Simulation summary

Mg2AlSi2 (#71) by CHGNet 0.3.0 (machine-learned potential) → cell volume per atom 19 Å³/atom
LiNbO3-type ZnTiO3 (R3c) by hybrid DFT (HSE06) → configurational energy relative to the ordered R-3 structure containing 25% unlike pairs 27.86 meV/atom
HF3 (#11) by ωB97X → calculated minimum direct band gap 11.44 eV, median optical excitation energy 22.77 eV
TiMoIr4Ag2 (#115) by HISS → DOS near E_F (about ±0.2 eV) 0.371 states/eV per atom
YZr4O10 (#87) by DFT (r2SCAN) → cell volume per atom 11 Å³/atom
MgRuGa (#38) by DFT-PBEsol (remark: without LO-TO splitting) → top zone-centre optical mode 365 cm-1
RuCo2NiAl2 (P3m1) by PET-OMat-S (machine-learned potential) → cell volume per atom 12 Å³/atom
RhNi6Ag (#123) by PET-OMat-S (machine-learned potential) → formation energy per atom 0.1 eV/atom
BaRh2Sn (Pmmn) by MACE-MPA-0 (machine-learned potential) → formation energy per atom -0.5 eV/atom
KInBr3 (#148) by SevenNet-l3i5 (machine-learned potential) → Voigt–Reuss–Hill shear modulus 4.89 GPa, Hill-averaged Young's modulus 13.25 GPa, c11 24.06 GPa, c12 12.63 GPa, c13 11.75 GPa, c33 18.68 GPa
Ba2IrO4 (#139), +0.8% biaxial strain parallel to (100) by DFT (LDA) → DOS near E_F (about ±0.2 eV) 0.539 states/eV per atom
C6H9BF3NO (#14) by rVV10 → B_0 17 GPa
ZnHgSSe (#156), under biaxial strain of -4.5% in the (10-10) plane, other dimensions fixed by hybrid DFT (HSE06) → electron band mass 0.12 m₀
Ga7AlAs2Sb6 (#6), under biaxial strain of +2.4% in the (001) plane, other dimensions fixed by DFT (r2SCAN) → ΔE vs. the undeformed cell 11.14 meV/atom, mean in-plane stress σ_∥ (positive = tensile) 2.702 GPa
TeS2 (P41212) by HSE06+BSE → median optical excitation energy 3.175 eV
Al5NAs3Sb (#8) by DFT-PBEsol → cell volume per atom 22 Å³/atom